Calculated properties

- Rh(CH2CHCH2)(CO)2 on H/Rh(111) at an H precoverage of 9.9 atoms/nm², 1.01 nm² cell: rev-vdW-DF2 minimum Rh-Rh bond length between adsorbate and surface 2.58 angstrom, smallest bond length between C of the adsorbate and Rh of the surface 1.95 angstrom, longest intra-adsorbate Rh-C bond length 2.19 angstrom, C–C bond length in the adsorbate 1.41 angstrom, d(C–O) in the adsorbate 1.18 angstrom